We ran DFT (r2SCAN) on SnSbTe₃ (P2₁/m) and found that its density ρ is 6.17 g/cm³, its formation energy ΔEcp relative to the most competing phases is 9 meV/atom, its cohesive energy (E_coh) is 2.69 eV per atom and its density of states at the Fermi level is 0.50 per eV per atom.